First-principles data

crystal; symmetry; case; method; remark; calculated band gap [eV]; lab value
CuAlGaS3Br; Cm; +4.5% [001]/[010] shear strain; HISS; -; 3.03; -
SbFeO3; Pm; -; AM05; not the ground state; 0.00; -
CsTl2InBr4; P2/m; lattice fixed to that of RbTl2InBr4; r2SCAN+SOC; -; 2.17; -
Ti6N; P-31m; +1.5% biaxial strain parallel to (0001), zero out-of-plane strain; HSE06; -; 0.00; -
NbZrCu2; P4mm; -; r²SCAN; -; 0.00; -
cupric oxide (CuO); P42/mmc; (100)-plane biaxial strain: +4.5%; HSE06; -; 0.00; -
Rb2NaLiBr4; P4mm; -; HSE06; -; 4.62; -
Cd3HgSb4As3P; R3m; -; SOGGA; -; 0.00; -
Cs2KZrOH5; I4mm; -1% uniaxial strain parallel to [100]; GGA-PBEsol; -; 1.57; -
InGaSSe; P3m1; (0001)-plane biaxial strain: -0.75%; r2SCAN+rVV10; -; 1.09; -
ordered Al0.6In0.4As; Imm2; -; TM; -; 1.30; -
YSc2AlN4; Cmmm; (010)-plane biaxial strain: +1.2%; r²SCAN; -; 0.64; -
RbBr2; I4/mmm; -; GGA-PBEsol; -; 2.05; -
Rb2TlI3; Immm; (001)-plane biaxial strain: -0.75%; HISS+SOC; -; 3.76; -
SrCaPb2TeSe3; Pm; -; HSEsol; -; 1.92; -
Cd4Be2STe5; P3m1; -; DD-RSH-CAM; -; 1.62; -
ZnO; P63mc; +1% biaxial strain in the (11-20) plane, other dimensions held; HSE06; -; 2.34; unstrained ZnO (hexagonal): band gap = 3.2 eV (300 K, direct)
Ba3Ti2SnO9; P-3m1; -; r²SCAN; -; 2.89; -
ordered Hf0.5Ti0.5O2; P2/c; -; DD-r2SCANH; -; 5.17; Hf0.5Ti0.5O2 (orthorhombic, Pbcn): optical gap = 3.42 eV (film, annealed, indirect allowed transition, XPS Hf:Ti 0.38:0.62, optical absorption)
ordered In0.5Ga0.5Te; Cm; -; MS1; -; 0.00; -
KSnGaF6; P312; -; DD-RSH-CAM; -; 7.10; -
V5Si; R-3m; on the lattice of Ti5Si; HISS; -; 0.00; -
CoPdAgIn; Pmmm; +4.5% [001]/[010] shear strain; HSE06; -; 0.00; -
BaZnCuSi; R3m; -; MS-B86bl; -; 0.00; -
In3Ga3As4P2; P3m1; -; PBE0; -; 1.31; -
ScSeF; C2/m; +2.25% biaxial strain parallel to (001), zero out-of-plane strain; r2SCAN+D3(BJ); -; 2.07; -
Fr3YF6; I4/m; -; r²SCAN; -; 6.34; -
K2Tl3InBr6; C2; +1.5% biaxial strain parallel to (001), zero out-of-plane strain; B3PW91; -; 3.79; -
HgP2; Pna21; +1.5% [001] uniaxial strain, lateral dimensions fixed; optB88-vdW; -; 1.24; -
ordered MoS0.5Se1.5; C2/m; -; PBEsol+DMFT; -; 0.00; -
Ga3BP3Sb; Amm2; -; r²SCAN; -; 1.12; -
BeCdO2; I-42d; -; DD-PBE0; -; 3.23; -